DFT results

NiNbTi (Fddd, #70) by r²SCAN -> electrons per atom (filled shells, Ti 3d) 2.8, band centre from the Fermi level (filled shells, Ti 3d) -1.67 eV, electrons per atom (filled shells, Nb 4d) 4.4, band centre from the Fermi level (filled shells, Nb 4d) -2.08 eV, electrons per atom (filled shells, Ni 3d) 8.7, band centre from the Fermi level (filled shells, Ni 3d) -2.71 eV
Au5Mg4Ge (P4/mmm, #123) by r²SCAN -> electrons per atom (filled shells, Au 5d) 9.8, band centre from the Fermi level (filled shells, Au 5d) -5.07 eV, electrons per atom (filled shells, Ge 4s) 1.8, band centre from the Fermi level (filled shells, Ge 4s) -7.94 eV, electrons per atom (filled shells, Ge 4p) 2.9, band centre from the Fermi level (filled shells, Ge 4p) -3.99 eV
Bi3SbS6 (P21/m, #11) by r2SCAN+rVV10 -> electrons per atom (filled shells, Bi 6s) 2.0, band centre from the valence band top (filled shells, Bi 6s) -9.96 eV, electrons per atom (filled shells, Bi 6p) 2.2, electrons per atom (filled shells, Sb 5s) 1.9, band centre from the valence band top (filled shells, Sb 5s) -8.16 eV, electrons per atom (filled shells, Sb 5p) 2.3
AmCrO3 (Pnma, #62) by r2SCAN+U -> electrons per atom (filled shells, O 2p) 4.9, band centre from the valence band top (filled shells, O 2p) -4.45 eV
Cu3MnCa2Ge4 (P-4m2, #115) by r²SCAN -> electrons per atom (filled shells, Ge 4p) 3.5, band centre from the Fermi level (filled shells, Ge 4p) -2.90 eV
FeYGe2 (P21/m, #11) by r²SCAN -> electrons per atom (filled shells, Ge 4p) 2.9, band centre from the Fermi level (filled shells, Ge 4p) -3.44 eV
LaNi3CuAl (P-6m2) by r²SCAN -> electrons per atom (filled shells, La 5d) 2.4, band centre from the Fermi level (filled shells, La 5d) -2.90 eV, electrons per atom (filled shells, La 4f) 0.2, band centre from the Fermi level (filled shells, La 4f) -1.95 eV, electrons per atom (filled shells, Ni 3d) 8.9, band centre from the Fermi level (filled shells, Ni 3d) -1.87 eV
Ni5B2P (I4/mcm, #140) by r²SCAN -> electrons per atom (filled shells, Ni 3d) 8.8, band centre from the Fermi level (filled shells, Ni 3d) -2.59 eV, electrons per atom (filled shells, B 2p) 2.8, band centre from the Fermi level (filled shells, B 2p) -5.39 eV, electrons per atom (filled shells, P 3p) 3.8, band centre from the Fermi level (filled shells, P 3p) -6.12 eV
Pd2Mg2Si3 (C2/m, #12) by r²SCAN -> electrons per atom (filled shells, Pd 4d) 9.3, band centre from the Fermi level (filled shells, Pd 4d) -4.57 eV, electrons per atom (filled shells, Si 3p) 3.2, band centre from the Fermi level (filled shells, Si 3p) -4.21 eV
Ga4B6O15 (R3) by r²SCAN -> electrons per atom (filled shells, O 2p) 4.9, band centre from the valence band top (filled shells, O 2p) -2.98 eV
ZnCoSr2N (P4/mmm, #123) by r²SCAN -> electrons per atom (filled shells, Co 3d) 7.7, band centre from the Fermi level (filled shells, Co 3d) -2.33 eV, electrons per atom (filled shells, Zn 3d) 10, band centre from the Fermi level (filled shells, Zn 3d) -7.49 eV, electrons per atom (filled shells, N 2p) 4.5, band centre from the Fermi level (filled shells, N 2p) -4.08 eV
C9H8CuN4O3 (P-1, #2) by r2SCAN+rVV10 -> electrons per atom (filled shells, Cu 3d) 9.3, band centre from the valence band top (filled shells, Cu 3d) -2.08 eV, electrons per atom (filled shells, C 2p) 2.6, band centre from the valence band top (filled shells, C 2p) -5.59 eV, electrons per atom (filled shells, O 2p) 4.7, band centre from the valence band top (filled shells, O 2p) -4.58 eV
PaRb2F6 (P42/mnm, #136) by r²SCAN -> electrons per atom (filled shells, Rb 4p) 6.0, band centre from the valence band top (filled shells, Rb 4p) -12.04 eV, electrons per atom (filled shells, Pa 6d) 1.1, band centre from the valence band top (filled shells, Pa 6d) -7.12 eV, electrons per atom (filled shells, Pa 5f) 1.7, band centre from the valence band top (filled shells, Pa 5f) -2.59 eV
WK6As4 (P63mc, #186) by r2SCAN+rVV10 -> electrons per atom (filled shells, As 4p) 4.3, band centre from the valence band top (filled shells, As 4p) -1.31 eV
Hg2AgAsO4 (Pbam, #55) by r²SCAN -> electrons per atom (filled shells, As 4p) 1.2, band centre from the valence band top (filled shells, As 4p) -5.08 eV, electrons per atom (filled shells, O 2p) 5.1, band centre from the valence band top (filled shells, O 2p) -3.03 eV
Ga3Pt4Sc2 (C2/m, #12) by r²SCAN -> electrons per atom (filled shells, Sc 3d) 1.8, band centre from the Fermi level (filled shells, Sc 3d) -3.07 eV, electrons per atom (filled shells, Pt 5d) 9.0, band centre from the Fermi level (filled shells, Pt 5d) -3.89 eV, electrons per atom (filled shells, Ga 4s) 1.2, band centre from the Fermi level (filled shells, Ga 4s) -7.11 eV